1. tetragonal Al2 Mg1 Pt9 [P4/mmm, tetragonal]: r2SCAN ΔH$_{f}$ -0.7 eV/atom
2. tetragonal Ga3 Ge1 [P4/mmm, tetragonal]: r2SCAN real part of the dielectric constant at a wavelength of 633 nm -49, imaginary permittivity ε″ at 633 nm 19
3. monoclinic C$_{11}$H$_{10}$N$_{2}$O$_{2}$ [P2$_{1}$, monoclinic]: r2SCAN with spin–orbit coupling spin-splitting energy ΔE (VB) 0.00 meV, conduction-band spin splitting 0.00 meV
4. monoclinic Cu1 Ga1 Mn1 Se3 [Cm, monoclinic]: r2SCAN hole effective mass along the b axis 0.35 m_0, m$_{h}$* (2° from c) 2.6 m_0, valence-band hole effective mass at an angle of 2° to the reciprocal axis a* 36 m_0